DFT results

| formula | space group | system | functional | gadolinium isomer shift δ_IS (rel. to source in SmPd₃ matrix) [mm/s] | Gd quadrupole coupling constant [mm/s] | principal component of the electric field gradient at the gadolinium site [×10²¹ V/m²] | EFG asymmetry (Gd) |
|---|---|---|---|---|---|---|---|
| monoclinic GdCBr | C2/m | 155Gd Mössbauer effect | r2SCAN+rVV10 | 0.59 | -5.67 | -12.9 | 0.16 |
| orthorhombic FeGdC₂ | Amm2 | 155Gd Mössbauer effect | r²SCAN | 0.54 | -2.11 | -4.80 | 0.83 |